Compound, Symmetry, System, Functional, Volume [Å³/atom]
ZrHfO4, P4/mmm, at 10 GPa, MACE-MPA-0 (machine-learned potential), 10.7